Calculations on Zn3InAlO6 (11-23) in R3m with r2SCAN (remark: may be polar) yield a surface energy σ of 1.42 J/m^2.

With r2SCAN, we obtain for BiTa7O19 (10-12) in P-6c2 a surface energy σ of 1.22 J/m^2.